Task: estimate the LDA result for rhombohedral Cu3VSeS3 (space group R3m, no. 160) (remark: doubtful: it includes the strain energy of another functional's geometry).
Answer: ΔH_f -0.6 eV/atom

Task: estimate the PBE result for rhombohedral ZrBe5 (space group R32, no. 155).
Answer: ΔH_f 0.3 eV/atom

Task: estimate the PET-OMat-S (machine-learned potential) result for a sheet of W3Te2S4.
Answer: ΔH_f -0.6 eV/atom

Task: estimate the MACE-MPA-0 (machine-learned potential) result for orthorhombic BaZrGe2 (space group Pmn21, no. 31).
Answer: ΔH_f -0.5 eV/atom

Q: What does SevenNet-l3i5+D3(BJ) (machine-learned potential) give for a sheet of rhombohedral Sb2Se3 (space group R-3m) (1 layer)?
A: The ΔH_f is -0.2 eV/atom.

Q: What does PW91 give for monoclinic Na4PdPtAs4 (space group C2/m, no. 12) (remark: doubtful: it includes the strain energy of another functional's geometry)?
A: The ΔH_f is -0.4 eV/atom.

Task: estimate the MACE-MPA-0+D3(BJ) (machine-learned potential) result for cubic B4PN3 (space group P-43m, no. 215).
Answer: ΔH_f -0.6 eV/atom

Task: estimate the PET-OMAD-S (machine-learned potential) result for monoclinic ordered Ge0.5Sn0.5Si2N4 (space group Pm, no. 6).
Answer: ΔH_f -0.7 eV/atom

Q: What does PBEsol give for monoclinic PtIrPd2Ge2Si2 (space group Pm, no. 6)?
A: The ΔH_f is -0.6 eV/atom.

Q: What does BLYP give for rock-salt ScBi (space group Fm-3m)?
A: The ΔH_f is -0.7 eV/atom.

Task: estimate the PBEsol result for triclinic ordered MgAl0.25In0.75PO5 (space group P1, no. 1).
Answer: ΔH_f -2.4 eV/atom

Q: What does MACE-MPA-0 (machine-learned potential) give for tetragonal RhTaO4 (space group I41md, no. 109)?
A: The ΔH_f is -2.1 eV/atom.

Q: What does revPBE+D3(BJ) give for rhombohedral ordered InP0.5Sb0.5 (space group R3m, no. 160) (remark: doubtful: it includes the strain energy of another functional's geometry)?
A: The ΔH_f is 0.0 eV/atom.

Q: What does LDA give for trigonal ordered Cd0.5Hg0.5S0.5Se0.5 (space group P3m1, no. 156)?
A: The ΔH_f is -0.4 eV/atom.

Task: estimate the MACE-MPA-0 (machine-learned potential) result for monoclinic ordered In0.75Al0.25Sb0.625As0.375 (space group C2, no. 5).
Answer: ΔH_f -0.2 eV/atom

Task: estimate the revPBE result for orthorhombic MnCoSi (space group Pnma, no. 62) (remark: doubtful: it includes the strain energy of another functional's geometry).
Answer: ΔH_f -0.3 eV/atom

Task: estimate the PBE+D3(BJ) result for tetragonal Cs2InBiBr5Cl (space group I4mm, no. 107) (remark: doubtful: it includes the strain energy of another functional's geometry).
Answer: ΔH_f -1.4 eV/atom

Q: What does LDA give for monoclinic TaWTi6C8 (space group P2/m, no. 10) (remark: doubtful: it includes the strain energy of another functional's geometry)?
A: The ΔH_f is -0.8 eV/atom.

Task: estimate the PET-OMAD-S (machine-learned potential) result for tetragonal LaPd2Al2 (space group P4/nmm, no. 129).
Answer: ΔH_f -0.8 eV/atom

Q: What does SevenNet-0 (machine-learned potential) give for InGaO3 (space group R32)?
A: The ΔH_f is -1.7 eV/atom.

Task: estimate the LDA result for trigonal Ti3SnS8 (space group P-3m1, no. 164) (remark: doubtful: it includes the strain energy of another functional's geometry).
Answer: ΔH_f -1.2 eV/atom

Q: What does AM05 give for CdZnSSe (space group P3m1) (remark: doubtful: it includes the strain energy of another functional's geometry)?
A: The ΔH_f is -0.6 eV/atom.

Task: estimate the PBE result for β-AlGaO3 (space group C2/m).
Answer: ΔH_f -2.4 eV/atom

Task: estimate the PBE result for monoclinic ordered Hf0.4Zr0.6N (space group C2/m, no. 12).
Answer: ΔH_f -1.8 eV/atom

Q: What does PBE give for tetragonal ordered SrZr0.5Ti0.5O3 (space group P4/mmm, no. 123)?
A: The ΔH_f is -3.2 eV/atom.

Q: What does optB88-vdW give for orthorhombic ZrPbPBr (space group Pmn21, no. 31) (remark: doubtful: it includes the strain energy of another functional's geometry)?
A: The ΔH_f is -0.8 eV/atom.

Task: estimate the r²SCAN+rVV10 result for monoclinic ordered Hf0.5Zr0.5O2 (space group P21/m, no. 11) (remark: doubtful: it includes the strain energy of another functional's geometry).
Answer: ΔH_f -3.9 eV/atom

Task: estimate the PBE+D4 result for rhombohedral ordered K0.5Na0.5I (space group R-3m, no. 166) (remark: doubtful: it includes the strain energy of another functional's geometry).
Answer: ΔH_f -1.6 eV/atom

Q: What does PBE give for orthorhombic AgBiSCl2 (space group Cmcm, no. 63)?
A: The ΔH_f is -0.6 eV/atom.

Task: estimate the MACE-MPA-0 (machine-learned potential) result for hexagonal Sc2CO (space group P-6m2, no. 187).
Answer: ΔH_f -1.9 eV/atom

Q: What does PET-MAD-S 1.6 (machine-learned potential) give for rhombohedral LiAg2In2 (space group R-3m, no. 166)?
A: The ΔH_f is -0.1 eV/atom.

Task: estimate the PBE result for rhombohedral GeSi13 (space group R3m, no. 160).
Answer: ΔH_f 0.0 eV/atom